DFT results

[DFT (PBEsol)] Nb solute atom in the [001]-tilt Σ5 (210) symmetric grain boundary of bcc Mo, Γ = 1/0.89 atoms/nm² (remark: only its sign in r2SCAN was checked against measurements): Rice-Wang strengthening energy per solute atom (positive = strengthening, negative = embrittling), solute in its most stable site on either fracture surface = -0.02 eV